First-principles data

InGaZnO4 in the amorphous phase, O atom (bonded to 1 In, 1 Ga and 1 Zn; 3.83 Å from the defect) at an O vacancy (charge +2; the missing O was bonded to 2 Ga and 1 Zn; nearest metals Ga at 2.3 Å, Zn at 2.4 Å, Ga at 2.4 Å, Ga at 3.1 Å and In at 3.5 Å) | DFT-r2SCAN (remark: not checked against measurements; a learned potential made the glass; without the cell's charged background, about 0.2 eV higher per unit of positive charge; with the core hole its sign may differ) | initial-state ΔBE(O 1s) vs. the O mean in the defect-free film 0.11 eV | initial-state chemical shift of the O 1s XPS binding energy from the same atom's defect-free value 0.29 eV